Q: What does r²SCAN give for Ga3InLa2Pd4 (space group P-4m2)?
A: The electronic DOS at the Fermi energy is 0.64 per eV per atom.

Q: What does r²SCAN give for Al3Y2 (space group Immm)?
A: The average volume of yttrium atoms by Bader partitioning is 18.3 Å3 and the average volume of aluminum atoms by Bader partitioning is 25.8 Å3.

Task: estimate the r²SCAN result for Cu4TeS3 (space group Pmn21).
Answer: computed SOC-corrected band gap 0.00 eV

Task: estimate the r²SCAN result for ScRh3Sb2 (space group C2/m).
Answer: computed SOC-corrected band gap 0.00 eV

Q: What does HSE06 give for NiPd4Pt4 (space group I4/mmm)?
A: The computed band gap is 0.00 eV.

Task: estimate the r2SCAN+rVV10 result for Ba5S6Sr (space group C2/m).
Answer: V/N 31.7 Å³ per atom

Q: What does HSE06 give for Fe2MnO24P6Ti3 (space group P1)?
A: The largest magnitude of the magnetisation integrated over one Mn-centred atomic sphere is 4.14 μ_B and the largest magnitude of the magnetisation integrated over one Fe-centred atomic sphere is 3.56 μ_B.

Q: What does r2SCAN+rVV10 give for Fr2HfS3 (space group Cmcm)?
A: The electron effective mass along the c axis is 0.29 mₑ, the m_e* along a is 4.7 mₑ and the electron effective mass along [010] is 22 mₑ.

Task: estimate the r2SCAN with spin–orbit coupling result for CaNa2O4Pb (space group P2/m).
Answer: VB spin splitting 0.00 meV, VB spin-splitting coefficient α 0.00 eV Å, SOC-induced conduction-band spin splitting 0.00 meV and conduction-band spin-splitting constant α 0.00 eV Å

Q: What does r²SCAN give for In6PdSr2 (space group P-3m1)?
A: The unscreened plasma energy of the conduction electrons is 4.82 eV, the smallest principal value of unscreened ħω_p is 4.57 eV, the lowest-energy plasmon is 11.10 eV, the localised surface plasmon Q factor (−ε_1/ε_2) for 633 nm light is 1.1, the opaque-surface solar absorptance α_sol is 29 % and the light transmittance τ_v of a 10 nm layer is 33 %.

Task: estimate the r2SCAN+rVV10 result for C14H13NO (space group Pc).
Answer: hole effective mass along the b axis 6.1 mₑ and effective hole mass along a direction tilted 12° from the normal to the b–c plane 6.7 mₑ

Q: What does r²SCAN give for Cu2TiZn (space group P4/mmm)?
A: The site-resolved magnetic moment (Ti) is 0.68 μ_B and the site-resolved magnetic moment (Cu) is 0.03 μ_B.

Q: What does r²SCAN give for Mg3N4SnSr (space group Cm)?
A: The V/N is 14.1 Å³ per atom.

Task: estimate the r2SCAN shifted to the HSE06 gap result for B2O6Rb3Y (space group P-3m1).
Answer: photon energy at which the direct absorption coefficient reaches 1 μm⁻¹ 5.48 eV, computed offset of the absorption onset above the band gap 1.12 eV, photon energy at which the direct absorption coefficient reaches 10 μm⁻¹ 7.08 eV, direct absorption coefficient at 589 nm 0.00 per μm and ideal solar cell efficiency for a 0.5 μm thick absorber with direct absorption only 0.0 %

Task: estimate the r2SCAN+rVV10 shifted to the HSE06 gap result for S3ScSnTl (space group Cmcm).
Answer: long-wavelength index of refraction 2.97, optical permittivity ε_opt 8.82, refractive index n (λ = 589 nm) 3.21, Δn (long-wavelength limit) 0.139, optical birefringence at 589 nm 0.019 and photon energy at which the direct absorption coefficient reaches 1 μm⁻¹ 1.66 eV

Task: estimate the r²SCAN result for GaSnZn (space group I4mm).
Answer: Zn 3d contribution to N(E_F) in states per eV per Zn atom 0.009, Ga 4s contribution to N(E_F) in states per eV per Ga atom 0.13, Ga 4p contribution to N(E_F) in states per eV per Ga atom 0.31, Sn 5s contribution to N(E_F) in states per eV per Sn atom 0.086 and Sn 5p contribution to N(E_F) in states per eV per Sn atom 0.39